{"formula": "α-quartz silicon dioxide", "case": "pair made of the Na interstitial and a Zr dopant on a Si site, charge 0, spin 1/2, about C1 symmetry, nucleus: O with 1 Si at 1.58 Å and 1 Zr at 1.98 Å, 1.98 Å from the atom with the most spin", "xc": "r2SCAN on HSE06 geometries", "remark": "this charge is never the stable one; in a test radical the isotropic part was over 25% off the all-electron value", "isotropic hyperfine interaction with the oxygen-17 nucleus [MHz]": 1.01, "anisotropic ¹⁷O hyperfine coupling constant b (A∥ = a + 2b) [MHz]": -3.04}
{"formula": "reaction MoO2(acac)2* → MoO2(CH3C(O)CC(CH3)O)(acac)* + H* on Mo(110) precovered with 14.3 Zn per nm²", "case": "1.75 nm² cell, acac: acetylacetonate", "xc": "RPBE//rev-vdW-DF2", "remark": "it binds differently on the clean surface", "ΔΔE_TS (covered − clean, each vs. gas phase) [eV]": 4.47}
{"formula": "Gd-substituted Pbca Hf0.75Zr0.25O2 (antipolar orthorhombic), Gd/(all cations) = 6.25%, compensating O vacancy site fraction = 1.56%", "case": "stress-free, Hf23Zr7Gd2O63 SQS supercell, one configuration", "xc": "DFT (LDA)", "remark": "not checked against measurements", "shortest axis of the pseudocubic unit cell [Å]": 4.992, "intermediate-length cell edge in the pseudocubic setting [Å]": 5.033, "largest pseudocubic lattice parameter [Å]": 5.201}
{"formula": "CH3CNC(CH)CH2* dissociating to CH2C(CH)N* + CH3C* on Al/Cu-terminated θ-CuAl2 (101)", "xc": "RPBE//rev-vdW-DF2", "remark": "the surface itself rearranges", "forward activation barrier from the adsorbed reactant [eV]": 1.19}
{"formula": "H-transfer step from adsorbed CH3CHCH2 to the Rh(100) surface, CH3CHCH2* → CH3CHCH* + H*", "xc": "optB88-vdW//rev-vdW-DF2", "remark": "the same calculation in rev-vdW-DF2 missed its lab check", "forward activation barrier from the adsorbed reactant [eV]": 0.47, "transition-state energy referenced to the vapour-phase reactant [eV]": -0.94}
{"formula": "O2 on Ru(10-15) precovered with C10H14 (p-cymene) at 0.6 per nm²", "case": "1.69 nm² cell, cymene: p-cymene", "xc": "rev-vdW-DF2", "remark": "this method missed its lab check on clean surfaces; an adsorbed state may be short-lived; it may split as it lands; the search may have missed a lower arrangement of the layer", "adsorption energy E_ads (negative = bound) [eV]": -2.99}
{"formula": "CH2OH on acac-precovered Ir(211) (1.6 acac/nm²)", "case": "1.82 nm² cell, acac: acetylacetonate", "xc": "r2SCAN+rVV10//rev-vdW-DF2", "remark": "the same calculation in rev-vdW-DF2 missed its lab check on clean surfaces; an adsorbed state may be short-lived; the layer has a lower arrangement that the search missed; the search may have missed a lower arrangement of the layer; the clean surface's cell may differ in width", "E_ads − E_ads(clean surface), positive if weaker [eV]": 0.05}
{"formula": "rutile germanium oxide", "sg": "P42/mnm", "case": "Mo dopant on a Ge site, spin state with total moment 1 μB for defect charge +1 and 2 μB for defect charge 0", "xc": "DFT-HSE06", "generalized coordinate change ΔQ, charge states +1/0 [amu^½ Å]": 0.85, "ΔR_max between charge states +1 and 0 [Å]": 0.05}
{"formula": "V_Ge near the SiO2/Si0.5Ge0.5(001) interface with Si0.5Ge0.5 coherently strained to Si", "case": "in the Si0.5Ge0.5, 6.2 Å away from interface 2, site bonded to 2 germanium and 2 silicon atoms", "xc": "DFT-HSE06", "remark": "one site in one model", "net spin magnetic moment in charge state +1 [Bohr magnetons]": 1, "minimum cross-vacancy Si-Ge distance, q = +1 [Å]": 2.94, "Hirshfeld spin on the main spin-bearing atom, Si, q = +1 [Bohr magnetons]": 0.47}
{"formula": "amorphous GaZnO_x (Ga/Zn = 2/1)", "case": "Zn atom (bonded to 4 O; 2.93 Å from the defect) at interstitial H (charge +1; as a hydroxyl; nearest metals Ga at 2.5 Å, Ga at 2.6 Å, Ga at 2.7 Å, Zn at 2.9 Å and Ga at 2.9 Å)", "xc": "DFT-r2SCAN", "remark": "such values missed their lab check; a learned potential made the glass; includes a lasting rearrangement of the glass", "⁶⁷Zn NQCC (C_Q) [MHz]": -27.6, "EFG tensor asymmetry": 0.36}
{"formula": "gallium(III) phosphide (GaP)", "case": "Ta dopant on a Ga site, spin state with total moment 2 μB for defect charge 0 and 1 μB for defect charge -1", "xc": "HISS", "remark": "the spin is unsure; one charge would lose its carrier to a band; such values missed their lab check", "energy released on relaxing charge state 0 from the equilibrium geometry of charge state -1 to its own [eV]": 0.08, "Huang–Rhys S of the final charge state 0 after a vertical transition at the geometry of charge state -1": 3.0, "effective mode energy in charge state 0, one-dimensional 0/-1 configuration coordinate [meV]": 24, "energy released on relaxing charge state -1 from the equilibrium geometry of charge state 0 to its own [eV]": 0.08, "Huang–Rhys S of the final charge state -1 after a vertical transition at the geometry of charge state 0": 2.9, "effective mode energy in charge state -1, one-dimensional 0/-1 configuration coordinate [meV]": 24}
{"formula": "a-InGaZnO (In:Ga:Zn = 1:3:6)", "case": "In atom (bonded to 5 O at 2.09 to 2.21 Å), defect-free, melt-quenched sample 8", "xc": "LAK on r2SCAN geometries", "remark": "such values missed their lab check, which had only other elements; a learned potential made the glass; the sign means little, as η is near 1", "C_Q(¹¹⁵In) [MHz]": -192}
{"formula": "glassy MgAl2O4", "case": "one He atom, at one cell's bottleneck, in a ring of 3 Al, 1 Mg and 4 O atoms, centred 1.67 Å from the nearest atom of the undisturbed glass, closest contact He to Al 2.06 Å", "xc": "r2SCAN on r2SCAN+rVV10 geometries", "remark": "not checked against measurements; a learned potential made the glass", "energy barrier for permeation from the gas phase to the highest saddle point on the most favourable path through the glass [eV]": 1.48, "percolation barrier for diffusion through the glass, measured from the deepest site [eV]": 1.24}
{"formula": "glassy La2O3", "case": "reaction La-O + H2 → La-H + H-O of one molecule with one La-O bond, one 2.44 Å bond, chosen for its low-lying saddle point, between the attacked La (bonded to 6 O) and the leaving O (bonded to 4 La, at 90°, 119° and 137° to the bond)", "xc": "PBE0-D3(BJ) on r2SCAN+rVV10 geometries", "remark": "the same calculation in r2SCAN+rVV10 missed its lab check on reaction energies; a learned potential made the glass; other bonds change too; the search is unsure in glasses with a metal; the attacked bond doesn't fully break", "ΔE_rxn (vs. free molecule + empty glass, negative = favourable) [eV]": -0.41}
{"formula": "a-InGaZnO (In:Ga:Zn = 4:1:1)", "case": "In atom (bonded to 5 O; 3.23 Å from the defect) at an O vacancy with one H 2.9 Å away (charge -1; as H on metal; the missing O was bonded to 3 In and 1 Zn; the metals nearest to the vacant site are In at 1.9 Å, In at 2.1 Å, Zn at 2.2 Å, In at 2.2 Å and In at 3.6 Å)", "xc": "DFT-r2SCAN", "remark": "such values missed their lab check, which had only other elements; a learned potential made the glass; it may ionize in a larger cell; metals trap two of the electrons, and in HSE06 such forms are almost never as stable as charge +1; the sign means little, as η is near 1", "C_Q(¹¹⁵In) [MHz]": 273, "EFG tensor asymmetry": 0.93}
{"formula": "ferroelectric orthorhombic hafnium dioxide", "case": "pair made of the H interstitial and a Ta dopant on a Hf site, lowest-energy configuration for each charge state", "xc": "DD-r2SCAN", "remark": "the supercell may bias an open shell's anisotropy; not checked against measurements", "lowest principal value of the defect elastic dipole, q = -1, Fermi energy at the valence-band maximum (expansion positive) [eV]": -2.0, "P2 (principal elastic dipole components ordered P1 ≤ P2 ≤ P3, positive = expansive), q = -1, EF = E_VBM [eV]": 0.7, "highest elastic dipole principal value for the defect with charge -1, Fermi level at the top of the valence band (expansion positive) [eV]": 11.4}